omega-phase Ti (biaxially strained by +0.8% in the (11-20) plane) was studied in DFT (PBE) (remark: without LO-TO splitting), where its highest zone-center phonon equals 211 cm⁻¹.